Calculated properties

TmLu3Al8 (R3m) by phonons alone in r2SCAN, at 300 K -> electron mean free path λ at room temperature (r2SCAN) 7.5 nm